First-principles data

crystal	symmetry	theory	remark	result
monoclinic Lu3InTe5	#6	r2SCAN+rVV10	-	enthalpy of formation -1.29 eV/atom
trigonal Eu2H3I	#164	DFT-r2SCAN	the magnetic order is undecided	net magnetization 2.33 μB/atom
Ra5Cl2F8	P3m1	DFT-r2SCAN	-	net magnetization 0.00 μB/atom
KYTiO4	Pnma	DD-r2SCANH with spin-orbit coupling	-	excess of the smallest direct bandgap over the fundamental bandgap at the DD-r2SCANH level 0.12 eV
monoclinic SrAuN	#12	r2SCAN+rVV10	-	largest site-resolved magnetic moment 0.08 μ_B; net magnetization 0.05 T; magnitude of the spin polarization at the Fermi level 39 %; FM stabilisation energy against the most favourable competing order 7 meV per magnetic atom
rhombohedral Ca4Cu3P3	#160	DFT-r2SCAN	-	net magnetization 0.00 μB/atom
orthorhombic FeAlB	#63	DFT-r2SCAN	-	calculated density 5.16 g cm⁻³; decomposition energy (negative if stable) 95 meV per atom; E_coh 5.00 eV/atom; D(EF) 0.23 per eV per atom
Si: silicon with 1 B and 1 Sb added, and 4 Si removed, structure cb9e39	-	DFT-r2SCAN	-	energy relative to the initial configuration -2.15 eV